Computed values

We ran r²SCAN+rVV10 on a free-standing (-111) slab of monoclinic (P21/c) Hf0.5Zr0.5O2 with 2 cation layers (ordering: alternating Hf/Zr planes, in-plane lattice: relaxed, areas: as cut, adsorbates: none) (remark: not checked against measurements) and found that its mean cation Bader charge in cation layer 1 (counted from the face with the higher vacuum level) is 2.63 e and its mean cation Bader charge in cation layer 2 (counted from the face with the higher vacuum level) is 2.63 e.
We ran r²SCAN+rVV10 on an isolated slab with 6 metal-atom layers built from bulk ferroelectric Pca21 HfO2 in the (001) orientation (polar axis ∥ c, H2O adsorbed on both sides (3 per side per 26 Å² cell), the positive side losing 1 H⁺ per cell to the negative side) (remark: not checked against measurements) and found that its mean cation Bader charge in cation layer 1 (counted from the polarization's positive face) is 2.66 e, its mean cation Bader charge in cation layer 2 (counted from the polarization's positive face) is 2.66 e, its mean cation Bader charge in cation layer 3 (counted from the polarization's positive face) is 2.66 e, its mean cation Bader charge in cation layer 4 (counted from the polarization's positive face) is 2.66 e, its mean cation Bader charge in cation layer 5 (counted from the polarization's positive face) is 2.66 e and its mean cation Bader charge in cation layer 6 (counted from the polarization's positive face) is 2.67 e.
We ran r²SCAN+rVV10 on a slab model of the tetragonal ZrO2 (110) surface (P42/nmc, free-standing, 6 cation layers) (2 adsorbed NH3 per face per 26 Å² surface unit cell, indices based on a 3.6 × 3.6 × 5.2 Å unit cell) (remark: not checked against measurements; it may have no barrier to the lower form; only metastable) and found that its mean cation Bader charge in cation layer 1 (counted from the surface, mean of both faces) is 2.64 e, its mean cation Bader charge in cation layer 2 (counted from the surface, mean of both faces) is 2.68 e and its mean cation Bader charge in cation layer 3 (counted from the surface, mean of both faces) is 2.69 e.